Computed values

| formula | symmetry | system | method | remark | result |
|---|---|---|---|---|---|
| Co6MgSbAs3 | P-6m2 | neutral Co-site vacancy (4-fold site), calculated in a cell of 33 atoms | r²SCAN | - | mean outward NN displacement Δr around the defect -0.082 Å; largest host-atom relaxation distance 0.145 Å |
| CoTaSi | Pnma | - | r²SCAN | - | cell parameter a 6.180 Å; length of lattice vector b 3.629 Å; cell parameter along the c axis 6.974 Å |
| Zn2CdMgSe4 | I-42m | - | r²SCAN | - | calculated widest gap in the density of states around EF 1.911 eV; calculated E_LUMO − E_HOMO 1.911 eV |
| InCuAgAu | P3m1 | (11-20)-oriented surface, 6.0-Å-thick slab | GGA-PBEsol | - | E_vac − EF 4.52 eV |
| IrB | Cmcm | (100) surface, 8.1 Å film | HSE | - | density of states N(E) averaged over approximately EF ± 0.2 eV 0.205 states/eV per atom |
| Cu2NiIr | P4mm | - | HSE12s | - | calculated band-gap energy 0.00 eV |
| BiCa | P4/mmm | (110)-oriented surface, 7.9-Å-thick slab | HSE | - | calculated band-gap energy 0.00 eV |
| CsNa4LiBi2 | P3m1 | - | LDA | doubtful: it includes the strain energy of another functional's geometry | energy relative to the composition-weighted average of CsNa5Bi2 and CsLi5Bi2 in their P3m1 forms 28.16 meV/atom |
| InAgSe2O8 | C2/m | S atom occupying an O lattice site (site 2 of 3), 1 out of 32 | HSE | - | calculated widest gap in the density of states around EF 2.976 eV; calculated E_LUMO − E_HOMO 2.976 eV |
| Al2Cu3Pd4 | P-3m1 | - | GGA-PBEsol | - | lowest q = 0 optical phonon frequency ν_opt (minus sign if imaginary) 86.05 cm⁻¹ |
| AlIn4As5 | I-4 | (100)-oriented surface, 4.7-Å-thick slab | GGA-PBEsol | doubtful | E_vac − EF 4.34 eV |
| Ag2MgGeSe4 | I-4 | (100)-oriented surface, 5.9-Å-thick slab | HSE | - | calculated band-gap energy 2.59 eV |
| AgLaCaSi3 | Fmmm | Al atom occupying a Si lattice site (site 1 of 2), 1 out of 12 | r²SCAN | - | density of states N(E) averaged over approximately EF ± 0.4 eV 0.340 states/eV per atom |
| AlRu2Mo | P4/mmm | - | GGA-PBEsol | - | ΔEf -0.35 eV/atom |
| Al3MgBa2Ge4 | P-4m2 | neutral Ge-site vacancy (site 2 of 3), 30-atom supercell, elemental reference states | MS-PBEl | doubtful: it includes the strain energy of another functional's geometry | formation energy 0.80 eV |
| HfWSi | Pnma | Sn substituting for Si, 1 in 8 | HSEsol | - | density of states N(E) averaged over approximately EF ± 0.4 eV 0.310 states/eV per atom |